Simulation summary

According to optB86b-vdW, orthorhombic CsAgCl2 has a density of 4.44 g/cm³ and an energy above competing phases of -10 meV/atom.
At the PBE level, orthorhombic Sc2RuB6 [Pmma, #51] shows a density of 4.92 g/cm³, an energy above competing phases of -55 meV/atom, a cohesive energy of 6.59 eV/atom and a states at Fermi level of 0.10 per eV per atom.
According to PBE, tetragonal MnRu4Si3 [P4/mmm, #123] has a density of 8.82 g/cm³, an energy above competing phases of 27 meV/atom, a cohesive energy of 6.09 eV/atom and a states at Fermi level of 0.42 per eV per atom.
At the PBE level, hexagonal TmPt2B [P6222, #180] shows a density of 14.65 g/cm³, an energy above competing phases of -70 meV/atom and a states at Fermi level of 0.21 per eV per atom.
At the r2SCAN level, NaBC2 [C2] shows a density of 2.42 g/cm³, an energy above competing phases of -37 meV/atom, a cohesive energy of 5.75 eV/atom and a states at Fermi level of 0.00 per eV per atom.
According to PBE, hexagonal Pt2SBr2 [P6222, #180] has a density of 6.95 g/cm³, an energy above competing phases of 91 meV/atom and a cohesive energy of 3.60 eV/atom.
At the r2SCAN level, monoclinic CoOsSb4 [C2/m, #12] shows a density of 9.76 g/cm³, an energy above competing phases of 49 meV/atom, a cohesive energy of 3.90 eV/atom and a states at Fermi level of 0.076 per eV per atom.
At the r2SCAN+rVV10 level, PbC4F2 [P-1] shows a density of 5.60 g/cm³, an energy above competing phases of 30 meV/atom, a cohesive energy of 6.18 eV/atom and a states at Fermi level of 0.00 per eV per atom.
At the r2SCAN+D4 level, orthorhombic NOBr (nitrosyl bromide) [Pnma, #62] shows a density of 2.95 g/cm³ and an energy above competing phases of 173 meV/atom.
According to r2SCAN, tetragonal Na2AgCl3 [I4/mmm, #139] has a density of 3.31 g/cm³, an energy above competing phases of 1 meV/atom and a cohesive energy of 3.10 eV/atom.
At the r2SCAN level, rhombohedral Ca3La2Ag5 [R-3m, #166] shows a density of 5.96 g/cm³, an energy above competing phases of 8 meV/atom, a cohesive energy of 3.14 eV/atom and a states at Fermi level of 0.68 per eV per atom.
At the r2SCAN+rVV10 level, Cs2ZnSiS4 [Imm2] shows a density of 3.44 g/cm³, an energy above competing phases of 5 meV/atom and a cohesive energy of 3.80 eV/atom.
When CaO2 (I4/mmm) is measured, the density is 3.23 g/cm³. At the r2SCAN level, monoclinic CaO2 (calcium peroxide) [P2/c, #13] shows a density of 3.21 g/cm³ and a cohesive energy of 4.75 eV/atom.
At the r2SCAN+rVV10 level, monoclinic CeAcF6 [P21/m, #11] shows a density of 6.94 g/cm³, an energy above competing phases of 24 meV/atom and a cohesive energy of 6.20 eV/atom.
Experiment gives HfO2 (monoclinic, P21/c) a density of 10.3 g/cm³ (powder) and a cohesive energy of 7.81 eV per atom (atomization enthalpy at 298 K, thermochemical cycle). According to PBE, monoclinic hafnia [P21/c, #14] (no spin) has a density of 9.85 g/cm³ and a cohesive energy of 7.68 eV/atom.
In the lab, PbSiO3 (P2/c) shows a density of 6.49 g/cm³ (crystalline). According to r2SCAN, rhombohedral PbSiO3 (lead metasilicate) [R-3, #148] has a density of 5.65 g/cm³, an energy above competing phases of 21 meV/atom and a cohesive energy of 5.55 eV/atom.
According to r2SCAN, SrSeO3 [Pnma] has a density of 4.65 g/cm³, an energy above competing phases of -129 meV/atom and a cohesive energy of 4.62 eV/atom.
According to r2SCAN, rhombohedral TlEuS2 [R-3m, #166] has a density of 6.43 g/cm³, an energy above competing phases of 18 meV/atom, a cohesive energy of 3.97 eV/atom and a states at Fermi level of 0.64 per eV per atom.
At the PBE level, hexagonal Ta2AlB6 [P6/mmm, #191] shows a density of 9.31 g/cm³, an energy above competing phases of 35 meV/atom, a cohesive energy of 6.77 eV/atom and a states at Fermi level of 0.24 per eV per atom.
According to r2SCAN+U, monoclinic LaFeSiO5 [C2/c, #15] has a density of 5.15 g/cm³ and an energy above competing phases of 24 meV/atom.
At the r2SCAN level, Gd2ZnSi3 [P63/mmc] shows a density of 6.62 g/cm³, an energy above competing phases of 13 meV/atom, a cohesive energy of 4.61 eV/atom and a states at Fermi level of 0.17 per eV per atom.
At the r2SCAN level, tetragonal Fe2NiPd4Au [P4/mmm, #123] shows a density of 11.61 g/cm³, an energy above competing phases of 38 meV/atom, a cohesive energy of 4.34 eV/atom and a states at Fermi level of 0.58 per eV per atom.
According to PBE, hexagonal La3Mg4Cu2 [P-62m, #189] has a density of 4.59 g/cm³, a cohesive energy of 2.98 eV/atom and a states at Fermi level of 1.04 per eV per atom.
At the r2SCAN level, Lu4O5S [C2/c] shows a density of 9.52 g/cm³ and a cohesive energy of 7.00 eV/atom.
According to r2SCAN, trigonal Ni9H [P-3m1, #164] has a density of 9.10 g/cm³, an energy above competing phases of 18 meV/atom, a cohesive energy of 4.41 eV/atom and a states at Fermi level of 1.22 per eV per atom.
At the r2SCAN level, Ba2Fe2O5 [Pbam] shows a density of 6.04 g/cm³ and a cohesive energy of 5.39 eV/atom.
In experiments on CaMgSi2O6 (diopside, monoclinic, C2/c), the density is 3.3 g/cm³. According to PBE, diopside (CaMgSi2O6) [C2/c] (no spin) has a density of 3.15 g/cm³ and a cohesive energy of 6.04 eV/atom.
At the PBE level, cubic Ni2BeSi [Fm-3m, #225] shows a density of 6.36 g/cm³, an energy above competing phases of -38 meV/atom, a cohesive energy of 4.97 eV/atom and a states at Fermi level of 0.42 per eV per atom.
Experimentally, CaSiF6 (phase not stated) has a density of 2.66 g/cm³ (291 K). At the PBE level, rhombohedral CaSiF6 (calcium fluorosilicate) [R-3, #148] shows a density of 2.45 g/cm³, an energy above competing phases of -47 meV/atom and a cohesive energy of 5.16 eV/atom.
According to r2SCAN, cubic Rb3AlF6 [Fm-3m, #225] has a density of 3.79 g/cm³, an energy above competing phases of 5 meV/atom and a cohesive energy of 4.52 eV/atom.
Experiment gives PNCl2 (phase not stated) a density of 2.18 g/cm³ (293 K). According to rev-vdW-DF2, orthorhombic PNCl2 (dichlorophosphazene) [Pna21, #33] has a density of 2.14 g/cm³ and an energy above competing phases of -22 meV/atom.
At the HSE06 level, cubic Rb2AgMoI6 [Fm-3m, #225] shows a density of 4.80 g/cm³ and an energy above competing phases of 72 meV/atom.